crystal & space group & case & functional & remark & result \\
\hline
HfO$_2$/Ge(001) interface with a nearby oxygen vacancy & - & 1.1 Å into the amorphous HfO2 from interface 2, the lower (001) face of Ge against HfO2, at a site bonded to 1 Ge + 1 Hf & HISS & one site in one model; one charge is only metastable; includes a wider rearrangement of the stack; a nearby site is lower; a lower state of another sort isn't counted; not converged with the cell's size; the same calculation in HSE06 missed its lab check & E$_t$ − E$_v$ (0/-1), Ge 2.13 eV; E$_t$ − E$_v$ (0/-2), Ge 1.93 eV \\
monoclinic arsenic triselenide & No. 14 & silver-for-arsenic substitution (AgAs), at the 4e position coordinated by 3 Se atoms, mean bond length 2.42 Å, optimal growth conditions for incorporation, with Ag and As chemical potentials of -0.21 and -0.31 eV referenced to the pure elements & r²SCAN+rVV10 with HSE06 band edges & not checked against measurements & E$_{form}$ at the VBM (q = +2) 0.14 eV; E$_{form}$ at the VBM (q = +1) 0.67 eV; E$_{form}$ at the VBM (q = 0) 1.17 eV; E$_{form}$ at the VBM (q = -1) 2.19 eV; E$_{form}$ at the VBM (q = -2) 3.40 eV; E$_{form}$ (E$_F$ at midgap) 1.17 eV \\
Ti-for-N substitution at one site 2.1 Å below the TiN(100) surface & - & Ti displaced from the lattice site after relaxation & r²SCAN+rVV10 on rescaled rev-vdW-DF2 geometries & the same calculation in rev-vdW-DF2 missed its lab check on pure metals; metastable, as a structure with a displaced host atom lies over 1 eV lower; reference state: run without spin, though it may be magnetic & segregation energy E$_{seg}$ with respect to the same type of site at a depth of 4.3 Å (negative if this site is favoured) 0.26 eV \\
α-cristobalite SiO$_2$(101) slab terminated by 4.9 single Si–OH groups per nm² of surface & - & etch step (*CH2)SiF3 + HF(g) → *CH3 + SiF4(g) (HF breaking the last Si-C back bond), 1.63 nm² surface cell & r²SCAN+rVV10 & - & highest occupied energy level of the slab relative to vacuum after the reaction step and removal of any gaseous product -7.98 eV; vacuum-referenced energy of the slab's lowest unoccupied state after reaction and desorption of any volatile product -1.35 eV; outward surface dipole change per cell from before to after the step, with any gas-phase product removed 0.24 e Å \\